crystal	symmetry	functional	effective mass of electrons [m₀]
triclinic KPuGe₂Br₈	P-1	r2SCAN+rVV10	23.00
monoclinic Ir(HF₂)F₄	C2/m	r2SCAN+rVV10	22.00
Na3Zn2AuO6	C2/m	r2SCAN	3.20
trigonal rubidium sodium zirconium bromide RbNaZrBr₆	P-31c	r2SCAN+rVV10	9.30
monoclinic Cs₂NpI₄Cl₂	C2/m	r2SCAN+rVV10	20.00
CaSn2GeTe4	P2/m	r2SCAN+rVV10	0.14
tetragonal lanthanum platinum oxide La₂Pt₂O₅	P4₂/m	r2SCAN	1.30
triclinic C₁₀H₁₆Cl₂N₄O₃	P-1	r2SCAN+rVV10	13.00
triclinic C₂₀H₁₇GeN	P-1	r2SCAN+rVV10	2.60
triclinic RbTeS₃	P-1	r2SCAN+rVV10	0.59
NiMn2I6	C2/m	r2SCAN+U+rVV10	2.90
trigonal AgNbTeO₆	P-31c	r2SCAN	0.74
ZnTcF6	P-31c	r2SCAN	14.00
Zr2TiPt4Sb4	I-42m	r2SCAN	0.38
orthorhombic cesium potassium cadmium chloride CsK₂CdCl₅	Immm	r2SCAN+rVV10	0.56
CH5B9Br5Cs	P4/nmm	r2SCAN+rVV10	0.88